DFT results

A complex of a substitutional phosphorus dopant and a substitutional phosphorus dopant ($\mathrm{P_{Ge}}$–$\mathrm{P_{Ge}}$) in Ge (at the measured lattice, charge 0) was studied in r²SCAN (remark: such values missed their lab check; one k-point can split like atoms by about 0.3 eV), where its initial-state Ge 2p binding-energy shift from the perfect crystal (mean over 6 atoms 3.1 Å from the defect's centre) equals 0.17 eV, its initial-state Ge 2p binding-energy shift from the perfect crystal (mean over 4 atoms 4.1 Å from the defect's centre) equals 0.09 eV and its initial-state Ge 2p binding-energy shift from the perfect crystal (mean over 6 atoms 5.1 Å from the defect's centre) equals -0.07 eV.
A complex of phosphorus incorporated on the germanium sublattice and an interstitial hydrogen atom ($\mathrm{P_{Ge}}$–$\mathrm{H_{i}}$) in zinc blende Si$_{0.5}$Ge$_{0.5}$ (an ordered alloy, charge 0) was studied in r²SCAN (remark: such values missed their lab check; one k-point can split like atoms by about 0.3 eV), where its initial-state Ge 2p binding-energy shift from the perfect crystal (mean over 3 atoms 2.5 Å from the defect's centre) equals -0.17 eV, its initial-state Ge 2p binding-energy shift from the perfect crystal (one atom 4.5 Å from the defect's centre) equals 0.09 eV, its initial-state Ge 2p binding-energy shift from the perfect crystal (mean over 3 atoms 4.7 Å from the defect's centre) equals -0.04 eV and its initial-state Ge 2p binding-energy shift from the perfect crystal (one atom 6.1 Å from the defect's centre) equals -0.13 eV.